Q: What does DFT-r2SCAN give for Sr3BCNCl2 (Pnma)?
A: The vibrational free energy (50 K) is 55 meV/atom, the vibrational free energy (100 K) is 51 meV/atom, the vibrational free energy (200 K) is 35 meV/atom, the vibrational free energy (298 K) is 9 meV/atom, the vibrational free energy (600 K) is -108 meV/atom and the vibrational free energy (1000 K) is -319 meV/atom.

Task: estimate the DFT-r2SCAN result for Ba2RuO2Se2 (C2/m).
Answer: vibrational free energy (50 K) 37 meV/atom, vibrational free energy (100 K) 32 meV/atom, vibrational free energy (200 K) 13 meV/atom, vibrational free energy (298 K) -16 meV/atom, vibrational free energy (600 K) -148 meV/atom and vibrational free energy (1000 K) -381 meV/atom

Q: What does DFT-r2SCAN give for lanthanum ruthenium arsenide (LaRu2As2) (No. 139)?
A: The vibrational free energy (50 K) is 29 meV/atom, the vibrational free energy (100 K) is 24 meV/atom, the vibrational free energy (200 K) is 3 meV/atom, the vibrational free energy (298 K) is -29 meV/atom, the vibrational free energy (600 K) is -170 meV/atom and the vibrational free energy (1000 K) is -417 meV/atom.

Task: estimate the DFT-r2SCAN result for rock-salt hafnium nitride.
Answer: vibrational free energy (50 K) 58 meV/atom, vibrational free energy (100 K) 56 meV/atom, vibrational free energy (200 K) 44 meV/atom, vibrational free energy (298 K) 24 meV/atom, vibrational free energy (600 K) -75 meV/atom and vibrational free energy (1000 K) -262 meV/atom

Task: estimate the r2SCAN+rVV10 result for Ga2TeS2 (No. 9).
Answer: vibrational free energy (50 K) 35 meV/atom, vibrational free energy (100 K) 30 meV/atom, vibrational free energy (200 K) 11 meV/atom, vibrational free energy (298 K) -19 meV/atom, vibrational free energy (600 K) -152 meV/atom and vibrational free energy (1000 K) -387 meV/atom

Task: estimate the r2SCAN+rVV10 result for MgCdSe2 (Pmc21).
Answer: vibrational free energy (50 K) 28 meV/atom, vibrational free energy (100 K) 22 meV/atom, vibrational free energy (200 K) -1 meV/atom, vibrational free energy (298 K) -35 meV/atom, vibrational free energy (600 K) -182 meV/atom and vibrational free energy (1000 K) -437 meV/atom

Task: estimate the DFT-r2SCAN result for holmium titanate pyrochlore.
Answer: vibrational free energy (50 K) 63 meV/atom, vibrational free energy (100 K) 60 meV/atom, vibrational free energy (200 K) 49 meV/atom, vibrational free energy (298 K) 30 meV/atom, vibrational free energy (600 K) -65 meV/atom and vibrational free energy (1000 K) -246 meV/atom

Task: estimate the r2SCAN+U result for K2CrCl5·H2O (No. 62).
Answer: vibrational free energy (50 K) 83 meV/atom, vibrational free energy (100 K) 79 meV/atom, vibrational free energy (200 K) 61 meV/atom, vibrational free energy (298 K) 34 meV/atom, vibrational free energy (600 K) -86 meV/atom and vibrational free energy (1000 K) -298 meV/atom

Task: estimate the DFT-r2SCAN result for magnesium titanium nickel antimonide (MgTiNi2Sb2) (No. 122).
Answer: vibrational free energy (50 K) 36 meV/atom, vibrational free energy (100 K) 34 meV/atom, vibrational free energy (200 K) 19 meV/atom, vibrational free energy (298 K) -6 meV/atom, vibrational free energy (600 K) -126 meV/atom and vibrational free energy (1000 K) -344 meV/atom

Q: What does r2SCAN+rVV10 give for cadmium zinc telluride (CdZnTe2) (No. 160)?
A: The vibrational free energy (50 K) is 19 meV/atom, the vibrational free energy (100 K) is 11 meV/atom, the vibrational free energy (200 K) is -18 meV/atom, the vibrational free energy (298 K) is -59 meV/atom, the vibrational free energy (600 K) is -229 meV/atom and the vibrational free energy (1000 K) is -514 meV/atom.

Task: estimate the DFT-r2SCAN result for strontium bismuth oxide (Sr2Bi2O5) (No. 11).
Answer: vibrational free energy (50 K) 47 meV/atom, vibrational free energy (100 K) 43 meV/atom, vibrational free energy (200 K) 27 meV/atom, vibrational free energy (298 K) 1 meV/atom, vibrational free energy (600 K) -116 meV/atom and vibrational free energy (1000 K) -329 meV/atom

Task: estimate the DFT-r2SCAN result for SrPdF5 (C2/c).
Answer: vibrational free energy (50 K) 45 meV/atom, vibrational free energy (100 K) 41 meV/atom, vibrational free energy (200 K) 25 meV/atom, vibrational free energy (298 K) 0.0 meV/atom, vibrational free energy (600 K) -118 meV/atom and vibrational free energy (1000 K) -333 meV/atom

Task: estimate the DFT-r2SCAN result for pyrochlore Nd2Tc2O7.
Answer: vibrational free energy (50 K) 62 meV/atom, vibrational free energy (100 K) 61 meV/atom, vibrational free energy (200 K) 51 meV/atom, vibrational free energy (298 K) 34 meV/atom, vibrational free energy (600 K) -56 meV/atom and vibrational free energy (1000 K) -232 meV/atom

Q: What does DFT-r2SCAN give for C14 FeBe2 (No. 194)?
A: The vibrational free energy (50 K) is 83 meV/atom, the vibrational free energy (100 K) is 82 meV/atom, the vibrational free energy (200 K) is 78 meV/atom, the vibrational free energy (298 K) is 67 meV/atom, the vibrational free energy (600 K) is 2 meV/atom and the vibrational free energy (1000 K) is -138 meV/atom.

Q: What does DFT-r2SCAN give for α-lithium nitridovanadate?
A: The vibrational free energy (50 K) is 84 meV/atom, the vibrational free energy (100 K) is 84 meV/atom, the vibrational free energy (200 K) is 80 meV/atom, the vibrational free energy (298 K) is 70 meV/atom, the vibrational free energy (600 K) is 7 meV/atom and the vibrational free energy (1000 K) is -129 meV/atom.

Q: What does DFT-r2SCAN give for Cs2K2RuO4 (C2/m)?
A: The vibrational free energy (50 K) is 40 meV/atom, the vibrational free energy (100 K) is 36 meV/atom, the vibrational free energy (200 K) is 16 meV/atom, the vibrational free energy (298 K) is -14 meV/atom, the vibrational free energy (600 K) is -146 meV/atom and the vibrational free energy (1000 K) is -378 meV/atom.